one-shot HSE06 on r²SCAN+rVV10 orbitals and geometries run on freestanding ZrO2 membrane with (101) faces and 8 cation layers, derived from the polar oIII polymorph (Pca2_1), c as the polar axis, uptake of 4 H2O per surface plus transfer of 1 H⁺ from the positive to the negative surface, cell area 37 Å² (remark: not checked against measurements; some molecules are loosely bound and turn easily; sensitive to the arrangement of H; the k-mesh can miss a band edge) finished: electron affinity from the bulk CBM at the negative polar surface = 0.28 eV